Simulation summary

monoclinic ZrO2 (space group P21/c), Pd on Zr's site, net spin 2 μB at charge +2 and 1 μB at charge +1, in a metastable form at charge +1 by HISS (remark: the same atoms are lower as another defect) -> ΔQ in the one-dimensional configuration coordinate diagram (+2/+1) 2.82 amu^½ Å, ΔR_max between charge states +2 and +1 0.18 angstrom
Si, Bi–Pt defect pair (Bi_{Si}–Pt_{Si}), charge 0, spin 1/2, about Cs symmetry, nucleus: Si with 3 Si at 2.32 to 2.35 Å and 1 Pt at 2.33 Å, 2.33 Å from the atom with the most spin by HSE06 (remark: the ground state is unsure) -> ∫(ρ↑ − ρ↓) dV over the atom's Voronoi cell 0.067 electrons, N_s↑ − N_s↓ in the atom's PAW sphere 0.001 electrons, l = 1 component of the spin population in the atom's PAW sphere 0.023 electrons, d contribution to the site's PAW-sphere spin magnetisation 0.002 electrons
α-cristobalite SiO2(101) with 4.9 single silanols per nm², band of the bend of OH bonded to Hf and Si (one mode per cell) at the reacting site before the step O-HfCl3* + tBuOH → O-HfCl2(OtBu)* + HCl (earlier: HfCl4 binds at O-H and loses Cl as HCl), 1.6 nm² cell by PBEsol (remark: not checked against measurements) -> integrated IR absorption intensity per cell, polarised along the surface normal 82 km/mol
polar orthorhombic HfO2 whose cation sites are 12.5% La and 6.25% Si, with 3.12% of the O sites vacant to compensate, fully relaxed, single Hf26La4Si2O62 SQS by r²SCAN+rVV10 -> mean atomic charge of La from Bader analysis 2.16 e, mean atomic charge of Hf from Bader analysis 2.72 e, mean atomic charge of Si from Bader analysis 3.30 e, mean atomic charge of O from Bader analysis -1.39 e